Relaxed structures from a DFT study of C2H5 adsorbed on Ru(0001) precovered with 9.8 CO per nm²

They can include metastable forms and reference structures, such as a clean host or a free molecule. Learned potentials proposed many of the starting structures, and made any amorphous part.

A slab (C12H5O10Ru64), relaxed in rev-vdW-DF2 with the first 32 atoms held:
91
Lattice="10.8425 0 0 -5.4212 9.3898 0 0 0 22.5" pbc="T T F"
Ru 0 1.565 6
Ru 2.711 1.565 6
Ru 5.421 1.565 6
Ru 8.132 1.565 6
Ru -1.355 3.912 6
Ru 1.355 3.912 6
Ru 4.066 3.912 6
Ru 6.777 3.912 6
Ru -2.711 6.26 6
Ru 0 6.26 6
Ru 2.711 6.26 6
Ru 5.421 6.26 6
Ru -4.066 8.607 6
Ru -1.355 8.607 6
Ru 1.355 8.607 6
Ru 4.066 8.607 6
Ru 1.355 0.783 8.138
Ru 4.066 0.783 8.138
Ru 6.777 0.783 8.138
Ru 9.487 0.783 8.138
Ru 0 3.13 8.138
Ru 2.711 3.13 8.138
Ru 5.421 3.13 8.138
Ru 8.132 3.13 8.138
Ru -1.355 5.477 8.138
Ru 1.355 5.477 8.138
Ru 4.066 5.477 8.138
Ru 6.777 5.477 8.138
Ru -2.711 7.825 8.138
Ru 0 7.825 8.138
Ru 2.711 7.825 8.138
Ru 5.421 7.825 8.138
Ru 5.425 1.547 10.243
Ru 8.126 1.554 10.231
Ru 4.056 3.917 10.237
Ru 6.8 3.919 10.239
Ru -2.704 6.246 10.239
Ru 2.716 6.242 10.239
Ru 0.009 6.266 10.232
Ru -1.332 8.604 10.247
Ru 1.347 8.606 10.245
Ru -0.01 1.545 10.27
Ru 2.723 1.555 10.254
Ru -1.354 3.91 10.268
Ru 1.369 3.915 10.262
Ru 5.431 6.262 10.27
Ru -4.07 8.609 10.253
Ru 4.082 8.619 10.251
Ru 0.013 3.115 12.305
Ru 5.435 3.147 12.331
Ru 5.423 7.822 12.343
Ru 1.304 0.775 12.368
Ru 4.111 0.77 12.422
Ru 6.762 0.763 12.396
Ru 2.729 3.154 12.439
Ru 8.134 3.159 12.421
Ru -1.376 5.464 12.418
Ru 1.396 5.467 12.421
Ru 4.062 5.476 12.395
Ru 6.796 5.477 12.402
Ru -2.717 7.827 12.358
Ru 0.009 7.842 12.406
Ru 2.733 7.828 12.352
Ru 9.554 0.8 12.463
C 5.442 6.229 13.823
C 5.41 0.016 13.941
C 8.001 1.581 13.861
C 3.062 1.737 13.915
C 0.013 6.17 13.87
C -2.505 4.593 13.957
C 2.531 4.59 13.964
H 0.961 0.528 14.264
C -0.094 0.985 14.276
C 5.5 3.236 14.254
H 0.148 3.255 14.283
C -2.715 7.846 14.271
C 2.747 7.849 14.265
H 10.264 0.238 14.927
C -0.03 2.347 14.949
O 7.963 1.55 15.047
O 5.428 6.382 15.001
O 2.96 1.642 15.089
O -2.581 4.633 15.133
O 2.616 4.649 15.138
O 0.009 6.226 15.052
O 0.02 9.368 15.117
O 5.522 3.285 15.4
O -2.72 7.862 15.42
O 2.758 7.867 15.414
H -0.957 2.584 15.48
H 0.825 2.417 15.638

A slab (C12H5O10Ru64), relaxed in rev-vdW-DF2 with the first 32 atoms held:
91
Lattice="10.8425 0 0 -5.4212 9.3898 0 0 0 22.5" pbc="T T F"
Ru 0 1.565 6
Ru 2.711 1.565 6
Ru 5.421 1.565 6
Ru 8.132 1.565 6
Ru -1.355 3.912 6
Ru 1.355 3.912 6
Ru 4.066 3.912 6
Ru 6.777 3.912 6
Ru -2.711 6.26 6
Ru 0 6.26 6
Ru 2.711 6.26 6
Ru 5.421 6.26 6
Ru -4.066 8.607 6
Ru -1.355 8.607 6
Ru 1.355 8.607 6
Ru 4.066 8.607 6
Ru 1.355 0.783 8.138
Ru 4.066 0.783 8.138
Ru 6.777 0.783 8.138
Ru 9.487 0.783 8.138
Ru 0 3.13 8.138
Ru 2.711 3.13 8.138
Ru 5.421 3.13 8.138
Ru 8.132 3.13 8.138
Ru -1.355 5.477 8.138
Ru 1.355 5.477 8.138
Ru 4.066 5.477 8.138
Ru 6.777 5.477 8.138
Ru -2.711 7.825 8.138
Ru 0 7.825 8.138
Ru 2.711 7.825 8.138
Ru 5.421 7.825 8.138
Ru 5.423 1.558 10.247
Ru 8.13 1.558 10.229
Ru 4.052 3.921 10.248
Ru 6.804 3.928 10.25
Ru -2.713 6.249 10.238
Ru 2.723 6.247 10.238
Ru 5.431 6.247 10.245
Ru 0.007 6.274 10.228
Ru -1.337 8.603 10.249
Ru 1.352 8.604 10.25
Ru -0.012 1.54 10.282
Ru 2.72 1.557 10.253
Ru -1.35 3.913 10.264
Ru 1.365 3.914 10.26
Ru -4.062 8.623 10.252
Ru 4.072 8.632 10.251
Ru 0.012 3.112 12.308
Ru 4.047 5.464 12.342
Ru 6.808 5.468 12.347
Ru 1.303 0.777 12.383
Ru 4.106 0.778 12.425
Ru 6.76 0.771 12.408
Ru 2.727 3.155 12.426
Ru 5.434 3.184 12.355
Ru 8.133 3.16 12.415
Ru -1.373 5.472 12.415
Ru 1.389 5.474 12.416
Ru -2.708 7.83 12.367
Ru 0.004 7.841 12.391
Ru 2.726 7.83 12.363
Ru 5.422 7.777 12.363
Ru 9.552 0.805 12.465
C 5.448 0.151 13.944
C 7.952 1.634 13.874
C 3.076 1.757 13.917
C -2.501 4.629 13.934
C 2.549 4.646 13.931
C 0.017 6.124 13.868
C 5.445 7.096 14.15
H 0.945 0.566 14.3
C -0.094 1.05 14.277
H 0.161 3.327 14.267
C 5.48 3.419 14.258
C -2.596 7.898 14.273
C 2.647 7.898 14.271
H 10.218 0.328 14.919
C -0.025 2.421 14.931
O 0.014 6.226 15.048
O 5.453 0.063 15.119
O 7.949 1.614 15.061
O 2.974 1.689 15.093
O -2.631 4.7 15.105
O 2.691 4.726 15.101
O 5.452 6.786 15.268
O 5.494 3.54 15.401
O -2.54 7.939 15.421
O 2.608 7.939 15.42
H -0.953 2.661 15.46
H 0.83 2.488 15.622

A slab (C12H5O10Ru64), relaxed in rev-vdW-DF2 with the first 32 atoms held:
91
Lattice="10.8425 0 0 -5.4212 9.3898 0 0 0 22.5" pbc="T T F"
Ru 0 1.565 6
Ru 2.711 1.565 6
Ru 5.421 1.565 6
Ru 8.132 1.565 6
Ru -1.355 3.912 6
Ru 1.355 3.912 6
Ru 4.066 3.912 6
Ru 6.777 3.912 6
Ru -2.711 6.26 6
Ru 0 6.26 6
Ru 2.711 6.26 6
Ru 5.421 6.26 6
Ru -4.066 8.607 6
Ru -1.355 8.607 6
Ru 1.355 8.607 6
Ru 4.066 8.607 6
Ru 1.355 0.783 8.138
Ru 4.066 0.783 8.138
Ru 6.777 0.783 8.138
Ru 9.487 0.783 8.138
Ru 0 3.13 8.138
Ru 2.711 3.13 8.138
Ru 5.421 3.13 8.138
Ru 8.132 3.13 8.138
Ru -1.355 5.477 8.138
Ru 1.355 5.477 8.138
Ru 4.066 5.477 8.138
Ru 6.777 5.477 8.138
Ru -2.711 7.825 8.138
Ru 0 7.825 8.138
Ru 2.711 7.825 8.138
Ru 5.421 7.825 8.138
Ru 5.415 1.574 10.247
Ru 8.15 1.561 10.249
Ru 4.075 3.895 10.245
Ru 6.768 3.902 10.228
Ru 5.429 6.27 10.248
Ru -1.355 8.604 10.249
Ru 4.072 8.606 10.23
Ru -0.014 1.578 10.26
Ru 2.715 1.562 10.25
Ru -1.353 3.903 10.253
Ru 1.358 3.909 10.25
Ru -2.714 6.256 10.252
Ru 0.006 6.258 10.263
Ru 2.714 6.273 10.261
Ru -4.06 8.579 10.255
Ru 1.371 8.591 10.261
Ru 9.466 0.752 12.345
Ru 1.376 5.508 12.342
Ru 0.029 7.828 12.347
Ru 5.391 7.816 12.34
Ru 1.302 0.745 12.368
Ru 4.053 0.799 12.436
Ru 6.78 0.78 12.37
Ru -0.043 3.098 12.445
Ru 2.721 3.106 12.435
Ru 5.389 3.115 12.386
Ru 8.146 3.11 12.415
Ru -1.334 5.487 12.377
Ru 4.071 5.477 12.371
Ru 6.766 5.497 12.416
Ru -2.756 7.802 12.443
Ru 2.653 7.798 12.377
C -1.39 2.488 13.932
C 1.357 3.576 13.91
C 6.916 3.983 13.871
C -3.952 6.931 13.933
C -1.619 8.747 13.904
C 3.87 2.221 13.965
C 1.609 7.163 14.148
H 1.447 6.037 14.245
C 1.105 0.626 14.272
C 6.672 0.962 14.259
C 4.161 5.288 14.264
C -1.254 5.522 14.284
H 0.564 7.555 14.33
O 6.821 3.937 15.049
O 3.945 2.268 15.139
O 9.43 2.268 15.091
O 1.343 3.765 15.078
O 6.693 7.021 15.093
O -1.458 8.648 15.073
H 3.487 7.649 15.239
O 1.015 0.572 15.417
O 6.588 1.093 15.4
O 4.219 5.151 15.405
O -1.202 5.546 15.434
C 2.41 7.548 15.419
H 2.046 8.494 15.825
H 2.265 6.776 16.189

A slab (C12H5O10Ru64), relaxed in rev-vdW-DF2 with the first 32 atoms held:
91
Lattice="10.8425 0 0 -5.4212 9.3898 0 0 0 22.5" pbc="T T F"
Ru 0 1.565 6
Ru 2.711 1.565 6
Ru 5.421 1.565 6
Ru 8.132 1.565 6
Ru -1.355 3.912 6
Ru 1.355 3.912 6
Ru 4.066 3.912 6
Ru 6.777 3.912 6
Ru -2.711 6.26 6
Ru 0 6.26 6
Ru 2.711 6.26 6
Ru 5.421 6.26 6
Ru -4.066 8.607 6
Ru -1.355 8.607 6
Ru 1.355 8.607 6
Ru 4.066 8.607 6
Ru 1.355 0.783 8.138
Ru 4.066 0.783 8.138
Ru 6.777 0.783 8.138
Ru 9.487 0.783 8.138
Ru 0 3.13 8.138
Ru 2.711 3.13 8.138
Ru 5.421 3.13 8.138
Ru 8.132 3.13 8.138
Ru -1.355 5.477 8.138
Ru 1.355 5.477 8.138
Ru 4.066 5.477 8.138
Ru 6.777 5.477 8.138
Ru -2.711 7.825 8.138
Ru 0 7.825 8.138
Ru 2.711 7.825 8.138
Ru 5.421 7.825 8.138
Ru 8.132 1.545 10.229
Ru 5.422 1.57 10.225
Ru 4.084 3.907 10.241
Ru 6.77 3.911 10.239
Ru -2.708 6.253 10.219
Ru 2.718 6.252 10.228
Ru -1.357 8.612 10.25
Ru 1.374 8.616 10.243
Ru 2.721 1.547 10.255
Ru -0.01 1.558 10.256
Ru -1.335 3.913 10.252
Ru 1.352 3.918 10.26
Ru 0.009 6.246 10.256
Ru 5.43 6.258 10.272
Ru -4.037 8.606 10.264
Ru 4.05 8.614 10.276
Ru 0.007 3.165 12.342
Ru 5.436 7.838 12.305
Ru 9.549 0.738 12.442
Ru 1.313 0.789 12.353
Ru 4.061 0.764 12.418
Ru 6.806 0.766 12.405
Ru 2.704 3.119 12.367
Ru 8.154 3.109 12.351
Ru 5.432 3.151 12.393
Ru 6.773 5.448 12.415
Ru -1.338 5.462 12.409
Ru 1.344 5.455 12.396
Ru 4.092 5.455 12.423
Ru -2.691 7.845 12.419
Ru 0.018 7.801 12.356
Ru 2.708 7.843 12.43
C 5.431 1.546 13.863
C -0.047 4.681 13.892
C 5.429 4.831 13.944
C -2.78 6.272 13.876
C 2.919 6.338 13.891
C 2.463 9.318 13.946
C -2.329 9.191 13.965
C -0.083 0.502 14.25
H 0.96 0.976 14.278
C 2.694 3.087 14.278
C 8.174 3.056 14.261
H 5.615 7.619 14.253
C 0.067 7.669 14.275
H -0.617 1.232 14.883
C 5.403 8.525 14.913
O 5.437 1.613 15.044
O 0 4.55 15.066
O 5.439 4.767 15.122
O -2.741 6.252 15.06
O 2.798 6.278 15.067
O -2.425 9.262 15.137
O 2.51 9.361 15.126
O 8.19 3.03 15.411
O 2.679 3.059 15.428
O 0.084 7.593 15.419
H 4.471 8.276 15.43
H -4.594 8.46 15.617

A slab (C12H5O10Ru64), relaxed in rev-vdW-DF2 with the first 32 atoms held:
91
Lattice="10.8425 0 0 -5.4212 9.3898 0 0 0 22.5" pbc="T T F"
Ru 0 1.565 6
Ru 2.711 1.565 6
Ru 5.421 1.565 6
Ru 8.132 1.565 6
Ru -1.355 3.912 6
Ru 1.355 3.912 6
Ru 4.066 3.912 6
Ru 6.777 3.912 6
Ru -2.711 6.26 6
Ru 0 6.26 6
Ru 2.711 6.26 6
Ru 5.421 6.26 6
Ru -4.066 8.607 6
Ru -1.355 8.607 6
Ru 1.355 8.607 6
Ru 4.066 8.607 6
Ru 1.355 0.783 8.138
Ru 4.066 0.783 8.138
Ru 6.777 0.783 8.138
Ru 9.487 0.783 8.138
Ru 0 3.13 8.138
Ru 2.711 3.13 8.138
Ru 5.421 3.13 8.138
Ru 8.132 3.13 8.138
Ru -1.355 5.477 8.138
Ru 1.355 5.477 8.138
Ru 4.066 5.477 8.138
Ru 6.777 5.477 8.138
Ru -2.711 7.825 8.138
Ru 0 7.825 8.138
Ru 2.711 7.825 8.138
Ru 5.421 7.825 8.138
Ru -0.015 1.574 10.241
Ru 2.728 1.569 10.236
Ru -1.352 3.899 10.24
Ru 4.071 3.894 10.238
Ru 6.779 3.919 10.231
Ru -2.725 6.258 10.246
Ru 5.438 6.259 10.245
Ru -4.059 8.59 10.243
Ru 4.082 8.597 10.232
Ru 5.417 1.573 10.265
Ru 8.14 1.562 10.266
Ru 1.36 3.916 10.27
Ru 0.015 6.261 10.251
Ru 2.703 6.274 10.251
Ru -1.358 8.599 10.254
Ru 1.377 8.588 10.27
Ru 1.344 0.798 12.332
Ru 6.769 0.769 12.303
Ru 1.351 5.475 12.345
Ru 4.048 5.483 12.348
Ru 4.051 0.807 12.44
Ru 9.487 0.814 12.426
Ru -0.016 3.132 12.398
Ru 2.721 3.131 12.399
Ru 5.382 3.123 12.417
Ru 8.154 3.118 12.421
Ru -1.343 5.481 12.356
Ru 6.766 5.496 12.411
Ru -2.75 7.815 12.423
Ru 0.053 7.82 12.365
Ru 5.441 7.808 12.393
Ru 2.644 7.842 12.466
C 1.367 3.885 13.822
C 6.792 3.844 13.87
C -4.049 7.037 13.942
C 4.205 8.63 13.861
C -1.708 8.79 13.92
C 9.26 2.228 13.964
C 4.222 2.251 13.958
C 1.272 0.891 14.254
H 6.614 0.908 14.28
C -1.342 5.504 14.269
C 4.028 5.504 14.262
H 0.393 7.574 14.264
C 1.448 8.033 14.276
C 6.802 0.005 14.948
H 1.936 7.288 14.927
O 1.346 4.033 15.001
O 4.236 8.588 15.047
O 4.151 2.313 15.134
O 9.347 2.281 15.139
O 6.765 3.88 15.053
O 6.765 7.018 15.119
O -1.61 8.694 15.094
O 1.245 0.942 15.4
O -1.338 5.521 15.418
O 4.012 5.522 15.411
H 7.729 0.244 15.478
H 5.949 0.071 15.641
